Simulation summary

Calculations on beta-NiH (001) (11.2 Å thick layer) with r2SCAN yield a vacuum work function of 4.81 eV. With PBE, we obtain for Heusler FeCo2In (110) (No. 225) (8.3 Å thick layer) a vacuum work function of 4.36 eV. With PBE, we obtain for Cu3Au-type VIr3 (111) (4.4 Å thick layer) a vacuum work function of 4.88 eV. With PBEsol, we obtain for tetragonal BaCu2As2 (101) (No. 139) (3.9 Å thick layer) a vacuum work function of 4.40 eV. Measurements on La (α, hexagonal, P63/mmc) find a work function of 3.5 eV. Calculations on dhcp La (0001) (15.2 Å thick layer) with revPBE yield a vacuum work function of 3.02 eV. With PBEsol, we obtain for the (001) surface of PdNi5Al6 (C2/m) (6.1 Å film) a vacuum work function of 4.78 eV. With PBE, we obtain for trigonal PtSeTe (11-20) (No. 156) (9.8 Å thick layer) a vacuum work function of 4.64 eV. With LDA, we obtain for tetragonal Fe2CoPd (110) (No. 123) (7.8 Å thick layer) a vacuum work function of 4.81 eV. Calculations on orthorhombic ZrMo2N3 (010) (No. 36) (22.5 Å thick layer) with BLYP yield a vacuum work function of 3.28 eV. Calculations on orthorhombic HfTi2N3 (001) (No. 71) (4.6 Å thick layer) with PBE yield a vacuum work function of 3.41 eV. Calculations on the (001) surface of Ti3O5 (Cmcm) (14.6 Å film) with PBE yield a vacuum work function of 2.92 eV. With PBEsol, we obtain for the (010) surface of HfWO4 (Cmmm) (10.4 Å film) (remark: doubtful: the run may have ended in a false, metastable or unconverged electronic or spin state) a vacuum work function of 3.51 eV. Calculations on a (001) film of MgCuAl2 (about 7 Å thick, with Tl for the outermost Al) with r²SCAN+D3(BJ) yield a vacuum work function of 4.25 eV. Calculations on the (010) surface of TaNbW2Si8 (Cmm2) (12.0 Å film) with PBEsol yield a vacuum work function of 4.35 eV. With r2SCAN, we obtain for a (100)-oriented slab of TiMoSi2 (thickness: approx. 8 Å, indexing: ordered cell, substitution: Ta for outermost Ti) a vacuum work function of 4.49 eV. With PBEsol, we obtain for tetragonal FeMn (101) (No. 123) (4.0 Å thick layer) (remark: doubtful) a vacuum work function of 5.18 eV.